First-principles data

According to r2SCAN, Ba5Mn5O13 in P4/m (on the lattice of Sr5Mn5O13) has a magnetization M of 0.83 μB/atom. According to rMS-RPBEl, Ba2MgMnO6 in Fm-3m, no. 225 has a magnetization M of 0.10 μB/atom. According to r2SCAN, Pb2MnNSb in P4/mmm, no. 123 (on the lattice of Pb2CaNSb) has a magnetization M of 1.01 μB/atom. At the HSE06 level, Ti2CoCu in P4/mmm, no. 123 (on the lattice of Ti2CoAu) shows a magnetization M of 0.50 μB/atom.